Ru (ruthenium) (P6₃/mmc), ordered alloy formed by replacing 1 out of every 16 Ru atoms with Ca, neutral Ru15Ca cell of symmetry P-6m2, in tension along [0001], other stresses relaxed | r2SCAN (remark: run without spin, though a magnetic state lies lower at the highest stress) | [21̄1̄0] lateral strain at a longitudinal tensile strain of 15% -2.8 % | [21̄1̄0] lateral strain at a longitudinal tensile strain of 17.5% -3.2 % | [21̄1̄0] lateral strain at a longitudinal tensile strain of 20% -3.6 %
W5Si3 (I4/mcm), W5Si3-type structure, in tension along [100], other stresses relaxed | r2SCAN | ε_trans (⊥ load, ⊥ [010]) at ε_axial = +15% -3.3 % | ε_trans (⊥ load, ⊥ [010]) at ε_axial = +17.5% -3.7 % | ε_trans (⊥ load, ⊥ [010]) at ε_axial = +20% -4.0 % | ε_trans (⊥ load, ⊥ [010]) at ε_axial = +22.5% -4.3 % | ε_trans (⊥ load, ⊥ [010]) at ε_axial = +25% -4.4 %